First-principles data

Crystal	Symmetry	Functional	Result
Zn2P2Se6	R-3	r²SCAN+rVV10 shifted to the HSE06 gap	n_∞ 2.80; high-frequency dielectric constant 7.83; real refractive index (589 nm) 3.06; birefringence Δn at long wavelengths 0.477; optical birefringence at 589 nm 0.627; absorption threshold for vertical transitions at α = 1 μm⁻¹ 2.73 eV
Sr2GdWO6	C2/m	r²SCAN+U shifted to the HSE06 gap	n_∞ 2.14; high-frequency dielectric constant 4.58; real refractive index (589 nm) 2.23; birefringence Δn at long wavelengths 0.044; optical birefringence at 589 nm 0.081; absorption threshold for vertical transitions at α = 1 μm⁻¹ 2.63 eV
LiCdPdF6	P42nm	r²SCAN shifted to the HSE06 gap	n_∞ 1.67; high-frequency dielectric constant 2.78; real refractive index (589 nm) 1.71; birefringence Δn at long wavelengths 0.019; optical birefringence at 589 nm 0.017; absorption threshold for vertical transitions at α = 1 μm⁻¹ 2.70 eV
Li2LaAtO6	R-3	r²SCAN shifted to the HSE06 gap	n_∞ 1.96; high-frequency dielectric constant 3.84; real refractive index (589 nm) 2.03; birefringence Δn at long wavelengths 0.032; optical birefringence at 589 nm 0.035; ν_d 17